First-principles data

[collision-limit rate theory on ωB97M-V//ωB97X-D3(BJ)] gas-phase protolysis Al(CH3CH(CH3)O)(CH3)2 + N2H4 → Al(NH2NH)(CH3)2 + CH3CH(CH3)OH (remark: this method missed its lab check on rates; no saddle was found, and the real rate may be far lower): log₁₀ of an upper limit to the reaction efficiency per collision at 100 °C in the high-pressure limit = -6.4, log₁₀ of an upper limit to the reaction efficiency per collision at 200 °C in the high-pressure limit = -5.0, log₁₀ of an upper limit to the reaction efficiency per collision at 300 °C in the high-pressure limit = -4.0, log₁₀ of an upper limit to the reaction efficiency per collision at 400 °C in the high-pressure limit = -3.3
[collision-limit rate theory on ωB97M-V//ωB97X-D3(BJ) (ωB97X-V for some structures)] the gas-phase protolysis Ni(acac)2 + N2H4 → Ni(NH2NH)(acac) + Hacac, Hacac: acetylacetone (enol), acac: acetylacetonate (remark: this method missed its lab check on rates; no saddle was found, and the real rate may be far lower; a ground state's spin is unsure; needs a change of spin, so may be far slower): log10 of an upper bound on the reaction probability per collision (100 °C, triplet path, high-pressure limit) = -11.0, log10 of an upper bound on the reaction probability per collision (200 °C, triplet path, high-pressure limit) = -8.7, log10 of an upper bound on the reaction probability per collision (300 °C, triplet path, high-pressure limit) = -7.1, log10 of an upper bound on the reaction probability per collision (400 °C, triplet path, high-pressure limit) = -6.0
[collision-limit rate theory on ωB97M-V//ωB97X-D3(BJ)] gas-phase formation of MoO2BrCl and Al(CH3)2Br from MoO2Br2 and Al(CH3)2Cl via ligand exchange (remark: not checked against measurements; no saddle was found, and the real rate may be far lower): log₁₀ of an upper limit to the reaction efficiency per collision at 100 °C in the high-pressure limit = -0.6, log₁₀ of an upper limit to the reaction efficiency per collision at 200 °C in the high-pressure limit = -0.5, log₁₀ of an upper limit to the reaction efficiency per collision at 300 °C in the high-pressure limit = -0.4, log₁₀ of an upper limit to the reaction efficiency per collision at 400 °C in the high-pressure limit = -0.4
[collision-limit rate theory on ωB97M-V//ωB97X-D3(BJ)] the gas-phase protolysis NiCl2 + CH3OH → Ni(CH3O)Cl + HCl (remark: this method missed its lab check on rates; no saddle was found, and the real rate may be far lower): log₁₀ of an upper limit to the reaction efficiency per collision at 100 °C in the high-pressure limit = -7.4, log₁₀ of an upper limit to the reaction efficiency per collision at 200 °C in the high-pressure limit = -5.7, log₁₀ of an upper limit to the reaction efficiency per collision at 300 °C in the high-pressure limit = -4.6, log₁₀ of an upper limit to the reaction efficiency per collision at 400 °C in the high-pressure limit = -3.9
[collision-limit rate theory on ωB97M-V//ωB97X-D3(BJ)] gas-phase protolysis Pt(acac)2 + CH3OH → Pt(CH3O)(acac) + Hacac, Hacac: acetylacetone (enol), acac: acetylacetonate (remark: this method missed its lab check on rates; no saddle was found, and the real rate may be far lower): log₁₀ of an upper limit to the reaction efficiency per collision at 100 °C in the high-pressure limit = -25.1, log₁₀ of an upper limit to the reaction efficiency per collision at 200 °C in the high-pressure limit = -19.2, log₁₀ of an upper limit to the reaction efficiency per collision at 300 °C in the high-pressure limit = -15.3, log₁₀ of an upper limit to the reaction efficiency per collision at 400 °C in the high-pressure limit = -12.7
[collision-limit rate theory on ωB97M-V//ωB97X-D3(BJ)] ScCl3 + CH3OH → Sc(CH3O)Cl2 + HCl (gas-phase protonolysis) (remark: this method missed its lab check on rates; no saddle was found, and the real rate may be far lower; the pair may be trapped as a complex): log₁₀ of an upper limit to the reaction efficiency per collision at 100 °C in the high-pressure limit = -0.9, log₁₀ of an upper limit to the reaction efficiency per collision at 200 °C in the high-pressure limit = -0.7, log₁₀ of an upper limit to the reaction efficiency per collision at 300 °C in the high-pressure limit = -0.6, log₁₀ of an upper limit to the reaction efficiency per collision at 400 °C in the high-pressure limit = -0.5
[collision-limit rate theory on ωB97M-V//ωB97X-D3(BJ)] gas-phase protolysis Cu(acac)2 + CH3OH → Cu(CH3O)(acac) + Hacac, Hacac: acetylacetone (enol), acac: acetylacetonate (remark: this method missed its lab check on rates; no saddle was found, and the real rate may be far lower): log₁₀ of an upper limit to the reaction efficiency per collision at 100 °C in the high-pressure limit = -12.4, log₁₀ of an upper limit to the reaction efficiency per collision at 200 °C in the high-pressure limit = -9.4, log₁₀ of an upper limit to the reaction efficiency per collision at 300 °C in the high-pressure limit = -7.4, log₁₀ of an upper limit to the reaction efficiency per collision at 400 °C in the high-pressure limit = -6.0
[collision-limit rate theory on ωB97M-V//ωB97X-D3(BJ)] bimolecular oxidative-addition reaction between Co(CO)3(g) and SiH2Cl2(g) producing CoH(SiHCl2)(CO)3(g) (remark: this method missed its lab check on rates; no saddle was found, and the real rate may be far lower; may be far slower at low pressure; a second search found a slower path, over a saddle; the bond is only partly broken in the product): log₁₀ of an upper limit to the reaction efficiency per collision at 300 °C in the high-pressure limit = -0.1, log₁₀ of an upper limit to the reaction efficiency per collision at 400 °C in the high-pressure limit = -0.4